First-principles data

## Ruddlesden–Popper (RP) compound Ba3Hf2O7, I4/mmm space group, no applied stress, a ≤ b in the frame of the ideal RP cell
PBEsol on r2SCAN+rVV10 geometries results
remark: not checked against measurements
mean Born effective charge of Ba along a: 2.64 e
mean Born effective charge of Ba along b: 2.64 e
mean Born effective charge of Ba along c: 2.90 e
mean Born effective charge of Hf along a: 5.76 e
mean Born effective charge of Hf along b: 5.76 e
mean Born effective charge of Hf along c: 5.38 e

## BaTiO3 with the perovskite structure, (001) film coherently strained to SrRuO3, space group P4mm, pseudocubic axes with a ≤ b
PBEsol on r2SCAN+rVV10 geometries results
remark: not checked against measurements
mean Born effective charge of Ba along a: 2.76 e
mean Born effective charge of Ba along b: 2.76 e
mean Born effective charge of Ba along c: 2.90 e
mean Born effective charge of Ti along a: 6.96 e
mean Born effective charge of Ti along b: 6.96 e
mean Born effective charge of Ti along c: 5.02 e

## Ga/Nb-substituted BaTiO3 in the perovskite structure (1 Ti-site Ga and 1 Ti-site Nb per 8 f.u.), lowest-energy configuration found, zero stress, space group Cm, pseudocubic axes with a ≤ b ≤ c
PBEsol on r2SCAN+rVV10 geometries results
remark: not checked against measurements
mean Born effective charge of Ba along a: 2.79 e
mean Born effective charge of Ba along b: 2.79 e
mean Born effective charge of Ba along c: 2.83 e
mean Born effective charge of Ti along a: 6.28 e
mean Born effective charge of Ti along b: 6.28 e
mean Born effective charge of Ti along c: 6.03 e

## BaO (rock salt), stress-free, space group Fm-3m, pseudocubic axes a ≤ b ≤ c
PBEsol on r2SCAN+rVV10 geometries results
remark: not checked against measurements
mean Born effective charge of Ba along a: 2.76 e
mean Born effective charge of Ba along b: 2.76 e
mean Born effective charge of Ba along c: 2.76 e
mean Born effective charge of O along a: -2.76 e
mean Born effective charge of O along b: -2.76 e
mean Born effective charge of O along c: -2.76 e

## perovskite BaTiO3 with 1 Ti replaced by Ga and 1 O by F in a supercell of 8 formula units, lowest-energy configuration found, zero stress, space group Cm, pseudocubic axes with a ≤ b ≤ c
PBEsol on r2SCAN+rVV10 geometries results
remark: not checked against measurements
mean Born effective charge of Ba along a: 2.75 e
mean Born effective charge of Ba along b: 2.75 e
mean Born effective charge of Ba along c: 2.90 e
mean Born effective charge of Ti along a: 6.49 e
mean Born effective charge of Ti along b: 6.49 e
mean Born effective charge of Ti along c: 5.40 e

## perovskite-type BaTiO3 with 1 Ti and 1 vacancy, both on the Ba sublattice, per 8 formula units, lowest-energy configuration found, zero stress, space group Pm, pseudocubic axes with a ≤ b ≤ c
PBEsol on r2SCAN+rVV10 geometries results
remark: not checked against measurements
mean Born effective charge of Ba along a: 2.68 e
mean Born effective charge of Ba along b: 2.71 e
mean Born effective charge of Ba along c: 2.98 e
mean Born effective charge of Ti along a: 6.02 e
mean Born effective charge of Ti along b: 6.04 e
mean Born effective charge of Ti along c: 4.36 e

## perovskite SrTiO3 with 3 Ba for Sr in 4 formula units, lowest arrangement found, (001) film at -1% biaxial strain, space group Pm, pseudocubic axes a ≤ b
PBEsol on r2SCAN+rVV10 geometries results
remark: not checked against measurements; functionals give different space groups; for one orientation of the dopants
mean Born effective charge of Ba along a: 2.76 e
mean Born effective charge of Ba along b: 2.76 e
mean Born effective charge of Ba along c: 2.83 e
mean Born effective charge of Sr along a: 2.58 e
mean Born effective charge of Sr along b: 2.58 e
mean Born effective charge of Sr along c: 2.65 e

## perovskite BaSnO3, (001) film at 0% biaxial strain, space group Pm-3m, pseudocubic axes a ≤ b
PBEsol on r2SCAN+rVV10 geometries results
remark: not checked against measurements
mean Born effective charge of Ba along a: 2.77 e
mean Born effective charge of Ba along b: 2.78 e
mean Born effective charge of Ba along c: 2.78 e
mean Born effective charge of Sn along a: 4.44 e
mean Born effective charge of Sn along b: 4.44 e
mean Born effective charge of Sn along c: 4.44 e

## Ruddlesden–Popper (RP) compound Ba3Zr2O7, I4/mmm space group, no applied stress, a ≤ b in the frame of the ideal RP cell
PBEsol on r2SCAN+rVV10 geometries results
remark: not checked against measurements; functionals give different space groups
mean Born effective charge of Ba along a: 2.61 e
mean Born effective charge of Ba along b: 2.61 e
mean Born effective charge of Ba along c: 2.92 e
mean Born effective charge of Zr along a: 5.98 e
mean Born effective charge of Zr along b: 5.98 e
mean Born effective charge of Zr along c: 5.53 e

## BaTiO3 perovskite containing 1 titanium vacancy and 2 oxygen vacancies per 8 formula units, lowest-energy configuration found, zero stress, space group Cm, pseudocubic axes with a ≤ b ≤ c
PBEsol on r2SCAN+rVV10 geometries results
remark: not checked against measurements
mean Born effective charge of Ba along a: 2.82 e
mean Born effective charge of Ba along b: 2.82 e
mean Born effective charge of Ba along c: 2.63 e
mean Born effective charge of Ti along a: 5.71 e
mean Born effective charge of Ti along b: 5.71 e
mean Born effective charge of Ti along c: 5.47 e

## SrTiO3 (perovskite, 8 f.u. cell, 2 Ba in place of Sr), solid solution modeled by a single SQS, zero applied stress, Cm space group, a ≤ b ≤ c in pseudocubic notation
PBEsol on r2SCAN+rVV10 geometries results
remark: not checked against measurements
mean Born effective charge of Ba along a: 2.76 e
mean Born effective charge of Ba along b: 2.76 e
mean Born effective charge of Ba along c: 2.76 e
mean Born effective charge of Sr along a: 2.56 e
mean Born effective charge of Sr along b: 2.57 e
mean Born effective charge of Sr along c: 2.57 e

## BaTiO3 (perovskite, 8 f.u. cell, 5 Zr in place of Ti), one quasi-random cell, stress-free, space group Amm2, pseudocubic axes a ≤ b ≤ c
PBEsol on r2SCAN+rVV10 geometries results
remark: not checked against measurements; functionals give different space groups
mean Born effective charge of Ba along a: 2.73 e
mean Born effective charge of Ba along b: 2.77 e
mean Born effective charge of Ba along c: 2.77 e
mean Born effective charge of Ti along a: 6.12 e
mean Born effective charge of Ti along b: 5.44 e
mean Born effective charge of Ti along c: 5.44 e

## BaTiO3 (perovskite, 8 f.u. cell, 4 Sn in place of Ti), disorder modeled by one SQS, zero external stress, Cc space group, a ≤ b ≤ c in pseudocubic notation
PBEsol on r2SCAN+rVV10 geometries results
remark: not checked against measurements
mean Born effective charge of Ba along a: 2.79 e
mean Born effective charge of Ba along b: 2.79 e
mean Born effective charge of Ba along c: 2.79 e
mean Born effective charge of Ti along a: 5.84 e
mean Born effective charge of Ti along b: 5.72 e
mean Born effective charge of Ti along c: 5.72 e

## (001)-stacked superlattice of perovskite-structured SrTiO3 and BaTiO3, 1 and 3 cation planes in turn, stress-free, space group Cm, pseudocubic axes a ≤ b
PBEsol on r2SCAN+rVV10 geometries results
remark: not checked against measurements
mean Born effective charge of Ba along a: 2.79 e
mean Born effective charge of Ba along b: 2.79 e
mean Born effective charge of Ba along c: 2.78 e
mean Born effective charge of Sr along a: 2.57 e
mean Born effective charge of Sr along b: 2.57 e
mean Born effective charge of Sr along c: 2.61 e

## perovskite-type BaTiO3 with 2 Al on the Ti sublattice and 1 vacancy on the O sublattice per 8 formula units, lowest-energy config. found, stress = 0, SG P4mm, pseudocubic a ≤ b ≤ c
PBEsol on r2SCAN+rVV10 geometries results
remark: not checked against measurements
mean Born effective charge of Ba along a: 2.68 e
mean Born effective charge of Ba along b: 2.68 e
mean Born effective charge of Ba along c: 2.96 e
mean Born effective charge of Ti along a: 6.45 e
mean Born effective charge of Ti along b: 6.45 e
mean Born effective charge of Ti along c: 5.52 e

## BaCeO3 with the perovskite structure, equilibrium Pnma lattice, pseudocubic axes a, b, c from shortest to longest
PBEsol on r2SCAN+rVV10 geometries results
remark: not checked against measurements
mean Born effective charge of Ba along a: 2.58 e
mean Born effective charge of Ba along b: 2.73 e
mean Born effective charge of Ba along c: 2.73 e
mean Born effective charge of Ce along a: 5.62 e
mean Born effective charge of Ce along b: 5.59 e
mean Born effective charge of Ce along c: 5.59 e

## perovskite BaTiO3, (110) film at -2% biaxial strain, space group Amm2, pseudocubic axes a ≤ b
PBEsol on r2SCAN+rVV10 geometries results
remark: not checked against measurements
mean Born effective charge of Ba along a: 2.82 e
mean Born effective charge of Ba along b: 2.82 e
mean Born effective charge of Ba along c: 2.77 e
mean Born effective charge of Ti along a: 6.20 e
mean Born effective charge of Ti along b: 6.20 e
mean Born effective charge of Ti along c: 7.01 e